| formula | space group | theory | remark | result |
|---|---|---|---|---|
| Cu2GaBSe4 | I-4 | DFT (r2SCAN) | signs depend on the cell's orientation | piezoelectric stress coefficient (e14) -0.03 C/m²; piezoelectric stress coefficient (e15) 0.01 C/m²; piezoelectric stress coefficient (e31) -0.05 C/m²; piezoelectric stress coefficient (e36) 0.10 C/m² |
| AgZn2GaS4 | I-42m | DFT (r2SCAN) | signs depend on the cell's orientation | piezoelectric stress coefficient (e14) -0.17 C/m²; piezoelectric stress coefficient (e36) -0.09 C/m² |
| Ge2P2S6 | Pc | r²SCAN+rVV10 and r²SCAN | signs depend on the cell's orientation | piezoelectric stress coefficient (e11) -0.85 C/m²; piezoelectric stress coefficient (e12) -0.20 C/m²; piezoelectric stress coefficient (e13) -0.32 C/m²; piezoelectric stress coefficient (e15) -0.29 C/m²; piezoelectric stress coefficient (e24) -0.06 C/m²; piezoelectric stress coefficient (e26) -0.22 C/m² |
| ordered Mg0.5Cd0.5Te | P3m1 | r²SCAN+rVV10 and r²SCAN | signs depend on the cell's orientation | piezoelectric stress coefficient (e15) 0.09 C/m²; piezoelectric stress coefficient (e22) 0.01 C/m²; piezoelectric stress coefficient (e31) 0.11 C/m²; piezoelectric stress coefficient (e33) -0.20 C/m² |